First-principles data

formula; symmetry; system; functional; work function [eV]
(11-20) NiAuSn2 surface; P-3m1; slab thickness = 4.2 Å; GGA-PBE; 4.22
(11-20) Ti2C surface; R-3m; slab thickness = 4.6 Å; PBE+rVV10L; 3.37
(010) Ca2PdCd surface; Amm2; slab thickness = 6.2 Å; GGA-PBE; 3.10
(001) rutile-type IrO2 surface; -; slab thickness = 7.9 Å; LDA; 5.05
(111) Cu3Au-type Pt3Zn surface; -; slab thickness = 4.5 Å; r²SCAN+rVV10; 5.36
ZrSnTe4; P2/m; sheet, 1 layer; PBE+D3(BJ); 5.15
(110) MnCoPd2 surface; Pmmm; slab thickness = 4.4 Å; r²SCAN; 4.73
HfSi; -; slab model of the (100) surface, ≈14 Å thick, Hf → Pd substitution at the outermost Hf sites; GGA-PBE; 4.71